When Cu substituting for Ni (next to 8 Al, 4 Ir, 1 Ni and 1 Pt) in IrPtNi2Al4 [Cm] (1 in 8) is calculated with HSE06, the substitution energy is 0.73 eV.

When Ba7 Ca1 Sr4 [P3̄m1] is calculated with PBEsol, the formation energy is 0.01 eV/atom.

We ran N12 on Fe3 Si1 Zr2 [P6₃/mmc] (remark: doubtful: it includes the strain energy of another functional's geometry) and found that its formation energy is -0.61 eV/atom.

When Fe5 Mn2 Ni7 [P4/mmm] is calculated with AM05, the density of states within about 0.4 eV of the Fermi level is 1.029 states/eV per atom, the spin polarisation near the Fermi level is 1.66 % and the largest spin moment on one atom is 2.572 μB.

When Co1 Ge1 W1 [P31m] is calculated with optB88-vdW, the density of states within about 0.4 eV of the Fermi level is 1.036 states/eV per atom, the spin polarisation near the Fermi level is -12.61 % and the largest spin moment on one atom is 0.621 μB.

We ran HSEsol on Ga_As in As1 S4 Sc4 [I4/m] (1 out of 4) and found that its density of states within about 0.4 eV of the Fermi level is 0.240 states/eV per atom.

When Cl_Te (site 1 of 3) in S4 Sn3 Te4 Ti1 [Cm] (1 out of 8) is calculated with HSE06, the theoretical gap between filled and empty levels is 0.000 eV.

We ran r²SCAN on a neutral Sn vacancy in Pd3Sn2S2 [I213] (28-atom cell, from the pure elements) (remark: doubtful: the cells may differ in a second way, such as a distortion that only some of them made, so their differences needn't come from the stated change) and found that its formation energy is 1.19 eV.